Simulation summary

| Compound | Case | Functional | Remark | Result |
|---|---|---|---|---|
| N transfer from adsorbed CH$_3$N to the Hf/N-terminated HfN(100) surface to give CH$_3$* and N* | - | RPBE//rev-vdW-DF2 | not checked against measurements; the program warned about an electronic state | reaction energy with each species adsorbed separately 0.62 eV |
| low-density non-crystalline InGaZnO$_4$ (mass density 5.53 g/cm³) | O atom (bonded to 1 In, 2 Ga and 1 Zn; 3.08 Å from the defect) at interstitial H (charge -1; as H on metal; nearest metals Zn at 1.8 Å, In at 1.9 Å, Ga at 2.6 Å, Zn at 2.7 Å and Ga at 3.4 Å) | r²SCAN | such values missed their lab check; a learned potential made the glass; usually not the lowest form at this charge | electric quadrupole coupling constant C_Q of the O-17 nucleus 2.30 MHz; η$_Q$ 0.10 |
| amorphous Al3O3N | reaction Al-O + H2O → Al-OH + H-O of one molecule with one Al-O bond, at one 1.72 Å bond picked as typical, with the attacked Al bonded to 3 O and 1 N, and the leaving O to 3 Al at angles of 109° and 144° to the bond | r2SCAN+rVV10 | a learned potential made the glass; other bonds change too; includes a lasting rearrangement of the glass | ZPVE contribution to the reactant-complex energy (w.r.t. the infinitely separated molecule and glass) 0.14 eV |
| O-vacancy defect in a-In-Ga-Zn-O of metal composition In:Ga:Zn = 1:3:2 (atomic) | realization no. 1 of the 168-atom cell | r²SCAN | a learned potential made the glass; not checked against measurements | average site energy over all O sites, referenced to the lowest-energy configuration found, q = +2, local relaxation only 1.65 eV; σ$_E$ over all O sites (q = +2, each only locally relaxed) 0.69 eV |
| polar orthorhombic Hf$_{0.5}$Zr$_{0.5}$O$_2$ (space group Pca2_1) with 12.5% of the cations replaced by Al and 6.25% of the anions replaced by F | zero external stress, random alloy modelled by one Hf$_{14}$Zr$_{14}$Al$_4$O$_{60}$F$_4$ SQS | r2SCAN+rVV10 | a more distorted form of the stress-free polar phase is lower | crystal density 7.685 g/cm³; effective frequency of the polar phonons 287 cm⁻¹ |
| single Pd adatom on 1 ML pseudomorphic Pd/Ru(0001) | - | transition-state theory on RPBE with r2SCAN+rVV10's prefactor | not checked against measurements; the added element's arrangement is assumed; only a scale, as the barrier is under 3 kT | single-path hopping rate in the most favourable direction at 25 °C 8.7e+10 s⁻¹; single-path hopping rate in the most favourable direction at 100 °C 1.6e+11 s⁻¹; single-path hopping rate in the most favourable direction at 250 °C 3e+11 s⁻¹; single-path hopping rate in the most favourable direction at 400 °C 4.3e+11 s⁻¹ |
| VBr + O⁺ + 2e⁻ channel in the electron ionization of gas-phase VOBr | - | B2GP-PLYP-D3(BJ)//ωB97X-D3(BJ) | not checked against measurements | thermochemical threshold E$_{th}$(0 K) 20.34 eV |
| unpassivated β-Si$_3$N$_4$ (0001) surface | etch step CCl4(g) → CCl3 (near the surface, with no covalent bond to it) + Cl (on 1 Si), where the CCl3 is held as a cation (CCl4 breaking its C-Cl bond), supercell cross-section 1.50 nm² | HSE06-D3(BJ)//r2SCAN+rVV10 | not checked against measurements; its electronic state is in doubt; the surface is metastable, as it has a lower form | energy change on forming the product from the separated reactants -0.78 eV |